HfSb (#198) was studied in DFT-r2SCAN, where its ε′(633 nm) equals 8.3 and its Im(ε) at 633 nm equals 19. MgGaAlGe (#160) was studied in DFT-r2SCAN, where its ε′(633 nm) equals 11 and its Im(ε) at 633 nm equals 19. Ca6MgZn (#139) was studied in DFT-r2SCAN, where its ε′(633 nm) equals -7.7 and its Im(ε) at 633 nm equals 4.1. Within DFT-r2SCAN, In3Ga2Sn2 (C2/m) is found to have an ε′(633 nm) of -38 and an Im(ε) at 633 nm of 29. Within DFT-r2SCAN, Gd2ThMg (#123) is found to have an ε′(633 nm) of -6.9 and an Im(ε) at 633 nm of 23. V3Mo2Rh (#123) was studied in DFT-r2SCAN, where its ε′(633 nm) equals -9.8 and its Im(ε) at 633 nm equals 32. Y6P3TeSe2 (#12) was studied in DFT-r2SCAN, where its ε′(633 nm) equals 3.0 and its Im(ε) at 633 nm equals 2.6. PdCu5Au6 (#71) was studied in DFT-r2SCAN, where its ε′(633 nm) equals -9.5 and its Im(ε) at 633 nm equals 11. Within DFT-r2SCAN, Y2RuPt3Ge4 (#115) is found to have an ε′(633 nm) of -3.5 and an Im(ε) at 633 nm of 20. FeGa4Al (#140) was studied in DFT-r2SCAN, where its ε′(633 nm) equals 2.1 and its Im(ε) at 633 nm equals 35. SrCuAl3 (#107) was studied in DFT-r2SCAN, where its ε′(633 nm) equals -1.9 and its Im(ε) at 633 nm equals 22. Within DFT-r2SCAN, Sr2Y2Sn2O (#139) is found to have an ε′(633 nm) of 8.5 and an Im(ε) at 633 nm of 9.5. Pd6In2H (#225) was studied in DFT-r2SCAN, where its ε′(633 nm) equals -13 and its Im(ε) at 633 nm equals 30. Within DFT-r2SCAN, Cu6SnGe (Pmm2) is found to have an ε′(633 nm) of 0.55 and an Im(ε) at 633 nm of 17. Within DFT-r2SCAN, Y2Ag2Zn3 (#12) is found to have an ε′(633 nm) of -11 and an Im(ε) at 633 nm of 13. Within DFT-r2SCAN, SrPtCuAl5 (#44) is found to have an ε′(633 nm) of 1.6 and an Im(ε) at 633 nm of 25.